First-principles data

Task: estimate the MACE-MPA-0+D3(BJ) (machine-learned potential) result for MgLu2S4 (space group I-42d).
Answer: structural energy difference relative to the I41/amd form 41.92 meV per atom

Q: What does r²SCAN+D3(BJ) give for P-AuBr (remark: doubtful: it includes the strain energy of another functional's geometry)?
A: The structural energy difference relative to the I41/amd form is -18.94 meV per atom.

Task: estimate the PET-OMat-S (machine-learned potential) result for CoFe (space group Cmmm).
Answer: structural energy difference relative to the I41/amd form -59.42 meV per atom

Q: What does DFT (PBE) give for SnSi2 (space group I4/mmm) (remark: doubtful: it includes the strain energy of another functional's geometry)?
A: The structural energy difference relative to the I41/amd form is 106.3 meV per atom.

Q: What does DFT-LDA give for ice XI (H2O) (remark: doubtful: it includes the strain energy of another functional's geometry)?
A: The structural energy difference relative to the I41/amd form is -40.93 meV per atom.

Q: What does optB86b-vdW give for beta-CuCl (remark: doubtful: it includes the strain energy of another functional's geometry)?
A: The structural energy difference relative to the I41/amd form is 6.80 meV per atom.